Calculated properties

Within HSE12s, a Mo$_{3}$Ta$_{2}$(0001) slab (R$\bar{3}$m, rhombohedral) (9.3 Å film) is found to have a work function of 3.75 eV. Within GGA-PBEsol, an AuV(010) slab (P2$_{1}$/m, monoclinic) (4.1 Å film) is found to have a density of electronic states g(E) within roughly 0.2 eV on either side of the Fermi level of 0.556 states/eV per atom. an AgLaSrSe$_{3}$(010) slab (P2$_{1}$/m, monoclinic) (8.5 Å film) was studied in HSE, where its ionisation energy equals 5.39 eV. Within r2SCAN+D3(BJ), $\mathrm{Cs_{K}}$ in CuAuK$_{4}$As$_{2}$ (C2/m, monoclinic) (1 in 16) is found to have a computed largest E$_{g}$ near the Fermi energy of 1.285 eV and a computed energy separation between the highest filled and lowest empty states of 1.285 eV. Within LDA, AlNi$_{2}$SiGe$_{2}$ (P1, triclinic) (remark: doubtful: it includes the strain energy of another functional's geometry) is found to have a Ni$_{2}$AlGe$_{3}$–Ni$_{2}$AlSi$_{3}$ mixing energy (C2221 endmembers as reference) of 8.984 meV/atom. a Zr$_{2}$N$_{2}$O(110) slab (C2/m, monoclinic) (11.7 Å film) was studied in LDA, where its computed direct band gap equals 1.667 eV. Within r2SCAN+D4, $\mathrm{In_{Cd}}$ (site 5 of 5) in ZnCd$_{5}$Se$_{5}$Te (Pmm2, orthorhombic) (1 in 10) is found to have a computed largest E$_{g}$ near the Fermi energy of 0.585 eV and a computed energy separation between the highest filled and lowest empty states of 0.000 eV. W substituting for Ir in B2 IrAl (Pm-3m) (1 in 16) was studied in MACE-MPA-0 (machine-learned potential), where its substitutional energy equals 2.53 eV. Within HSE, $\mathrm{V_{Si}}^{0}$ (site 1 of 3) in GaPt$_{3}$La$_{2}$Si$_{4}$ (P$\bar{4}$m2, tetragonal) (30-atom cell) is found to have a density of electronic states g(E) within roughly 0.4 eV on either side of the Fermi level of 0.308 states/eV per atom. Within HISS+SOC, an AlGa$_{2}$As$_{3}$(010) slab (Cc, monoclinic) (3.5 Å film) is found to have a computed E$_{gap}$ of 3.08 eV. Within GGA-PBEsol, a (110) surface slab of Al$_{2}$NiPt (about 8 Å thick, with Ga for the outermost Al) (remark: doubtful) is found to have a density of electronic states g(E) within roughly 0.2 eV on either side of the Fermi level of 0.496 states/eV per atom. Within r²SCAN, the (010) surface of Zr2PtGe (P21/m) (7.8 Å film) is found to have a work function of 3.80 eV. Within SevenNet-0 (machine-learned potential), $\mathrm{V_{Pt}}^{0}$ (site 1 of 3) in Sn$_{3}$AuPt$_{4}$La$_{2}$ (P$\bar{4}$m2, tetragonal) (30-atom cell, from the pure elements) (remark: doubtful: it relaxed to a cell whose proportions differ from the given one's by over 8%) is found to have an energy of formation of 0.63 eV. Within r²SCAN, CuTi$_{2}$H$_{2}$ (I4/mmm, tetragonal) is found to have an enthalpy of formation of -0.34 eV per atom. $\mathrm{Bi_{P}}$ in chalcopyrite cadmium tin phosphide (1 in 16) was studied in LAK (remark: doubtful: it includes the strain energy of another functional's geometry), where its substitutional energy equals 1.14 eV. Within HSE, $\mathrm{V_{Cl}}^{0}$ (1-fold site) in a sheet of silver tetrachloroaurate (36-atom cell) is found to have an ionisation energy of 7.61 eV.